First-principles data

compound & symmetry & system & functional & remark & result \\
\hline
a shorted capacitor of polar (Pca21) HfO2 (001) between W(110) electrodes & - & 8 cation planes thick, bcc W strained to fit the film, abrupt single-domain model, polarization counted from cubic fluorite, with 1 O added for each outermost cation at its top interface, polarized toward the top interface & PBEsol with a finer k-mesh on r²SCAN+rVV10 geometries & not checked against measurements; includes any change in the interface's reconstruction & relative formation energy ΔEf (stoichiometric interface as zero, O2 reservoir at 0 K, uncorrected) -3.85 eV per O added \\
copper dialuminide & #140 & substitutional vanadium on the Al site & r2SCAN & - & q_Bader(V) 0.61 e; μ(V) 2.29 μ_B; relaxation volume ΔV_rel -1.0 Å3; shortest vanadium-aluminum distance 2.65 angstrom; shortest vanadium-copper distance 2.68 angstrom \\
amorphous 5:1:6 indium-gallium-zinc oxide & - & In atom (bonded to 5 O; 3.61 Å from the defect) at an O vacancy (charge 0; the missing O was bonded to 2 In and 1 Ga; nearest metals In at 1.6 Å, Ga at 1.7 Å, In at 2.4 Å, Zn at 3.3 Å and In at 3.6 Å) & LAK on r²SCAN geometries & such values missed their lab check, which had only other elements; a learned potential made the glass; it may ionize in a larger cell & C_Q(¹¹⁵In) 293 MHz \\
amorphous In-Ga mixed oxide with a molar In-to-Ga ratio of 3:1 & - & O atom (bonded to 3 In; 3.99 Å from the defect) at an O vacancy (charge +2; the missing O was bonded to 3 In and 1 Ga; nearest metals In at 2.2 Å, Ga at 2.2 Å, In at 2.3 Å, In at 2.5 Å and In at 3.3 Å) & r2SCAN & such values missed their lab check; a learned potential made the glass; the structure isn't a minimum in HSE06 & ¹⁷O quadrupolar coupling constant C_Q 5.03 MHz; EFG asymmetry parameter η 0.62 \\
the reaction SiCl2N(CH3)2* → N(CH3)2* + SiCl2* on Si/Ti-terminated Ti5Si3(0001) & - & - & rev-vdW-DF2 & the program warned about an electronic state & dTS(N-Si), breaking bond 3.04 angstrom; abs(ν_imag) at the TS, rigid slab 83 cm⁻¹; net Bader charge of the adsorbate at the transition state -1.24 e; zero-point vibrational energy correction to the forward reaction barrier -0.08 eV \\
O2 adsorbed on the (211) face of iridium with an existing adlayer of 1.6 EtCp/nm² & - & 1.82 nm² cell & rev-vdW-DF2 & this method missed its lab check on clean surfaces; an adsorbed state may be short-lived; only a state on top of the layer, and a chemisorbed one may have been missed; it may split as it lands & adsorption energy E_ads (negative = bound) -0.21 eV \\
fluorinated monoclinic HfO2(-111), with 18.3 F per nm² & - & ligand transfer F* + SiFCl3 → Cl* + SiF2Cl2, which hands Cl to a top Hf atom (originally bonded to 5 F and 3 O), 1.31 nm² cell & r²SCAN+rVV10 & this method missed its lab check on barriers; the barrier may be largely the molecule's release from another site; the starting site has a lower form; the surface is metastable, as it has a lower form & forward activation barrier starting from the adsorbed reactant 1.13 eV; transition state energy with respect to the separated reactants 0.54 eV; reverse reaction barrier with the products still adsorbed 0.69 eV \\
gas-phase reaction of Ga(CH3)3 with (CH3)3CNH2 to form Ga((CH3)3CNH)(CH3)2 by proton transfer and CH4 elimination & - & - & transition-state theory with Eckart tunneling on r²SCAN-D4//ωB97X-D3(BJ) & the same calculation in ωB97M-V missed its lab check on rates & log₁₀[k∞(100 °C)/(cm³ molec⁻¹ s⁻¹)] -20.9; log₁₀[k∞(200 °C)/(cm³ molec⁻¹ s⁻¹)] -19.8; log₁₀[k∞(300 °C)/(cm³ molec⁻¹ s⁻¹)] -19.0; log₁₀[k∞(400 °C)/(cm³ molec⁻¹ s⁻¹)] -18.3 \\